Simulation summary

We ran HSE06 on r2SCAN geometries on a Ga atom (bonded to 4 O; 2.85 Å from the defect) at an O vacancy holding two H (charge 0; as two H on metals; the missing O was bonded to 2 In and 1 Zn; nearest metals In at 2.0 Å, In at 2.1 Å, Zn at 2.2 Å, Ga at 2.9 Å and Zn at 3.3 Å) in amorphous InGaZnO4 (cooled at 3 K/ps) (remark: such values missed their lab check; a learned potential made the glass) and found that its quadrupole interaction constant C_Q of the ⁷¹Ga nucleus is 24.1 MHz.